OH-terminated amorphous HfO2 (6.7 OH nm⁻²), reaction OH* + OctSH → C8H17S* + H2O (OctSH = 1-octanethiol), simulation cell cross-section 2.39 nm²; ωB97M-V//r2SCAN+rVV10 (remark: r2SCAN+rVV10 missed its lab check on barriers; a lower path may exist; one patch of a glass that a learned potential made); activation barrier (from the adsorbed state) 0.72 eV; transition-state energy (relative to the separated reactants) -0.93 eV
Ge(100)-(2×1) with two H per dimer, one on each dimer atom, reaction Ge-H* + SiCl4 → Ge-SiCl3* + HCl, simulation cell cross-section 1.28 nm²; HSE06-D3(BJ)//r2SCAN+rVV10 (remark: r2SCAN+rVV10 missed its lab check on barriers); activation barrier (from the adsorbed state) 1.80 eV; transition-state energy (relative to the separated reactants) 1.30 eV
clean W(110), reaction C9H13O3Si* + H2O → SiPh(OMe)3 + OH* at a full inhibitor layer of trimethoxy(phenyl)silane (bound by SiPh(OMe)3 → SiC9H13O3* + ½ H2; 1.3 per nm²), simulation cell cross-section 1.48 nm²; rev-vdW-DF2//r2SCAN+rVV10 (remark: r2SCAN+rVV10 missed its lab check on layers' densities and losses; a higher saddle may lie on the way; crowded by its periodic images; includes a rearrangement of the surface; some of the layer's molecules broke further as it was packed); activation barrier (from the adsorbed state) 0.84 eV
bare cubic TaN(100), distorted, reaction Hf(OiPr)4 → Hf(OiPr)3* + OiPr* (Hf(OiPr)4 = tetraisopropoxohafnium), 1.54 nm² cell; r2SCAN+rVV10 (remark: this method missed its lab check on barriers; a structure isn't fully relaxed; the ideal slab's distortion is peculiar to this cell); activation barrier (from the adsorbed state) 1.85 eV; transition-state energy (relative to the separated reactants) -3.06 eV